Calculated properties

Compound & Symmetry & Case & Functional & Remark & Average DOS within approximately ±0.2 eV of the Fermi level [states/eV per atom] \\
\hline
tetragonal TaPd$_2$Cu & P4/mmm & (110) face, film 6.0 angstroms in thickness & r2SCAN+SOC & doubtful & 0.505 \\
tetragonal ZrNbN & P4/nmm & (100) face, film 8.2 angstroms in thickness & r²SCAN & - & 0.650 \\
MgScPt & - & thin (001)-oriented layer, around 8 Å in thickness, indices relative to the ordered structure's axes, outermost Sc exchanged for Hf & r²SCAN & - & 0.737 \\
tetragonal Ir$_3$Zn & I4/mmm & (100) face, film 5.7 angstroms in thickness & HSE & - & 0.669 \\